Within mBJ, Sc2SiO5 (I41/amd) is found to have a hole effective mass (harmonic mean over directions) of 2.086 m0. Within DFT (PBEsol), Ag2Al2SO3 (C2) is found to have a hole effective mass (harmonic mean over directions) of 1.827 m0, a G_Hill of 24.85 GPa, a Young's modulus (Voigt–Reuss–Hill average) of 68.42 GPa, a highest zone-center phonon frequency of the computed cell of 844.2 cm⁻¹, a Poisson's ratio (Hill) of 0.377 and a speed of sound (longitudinal, polycrystalline) of 4.968 km s⁻¹.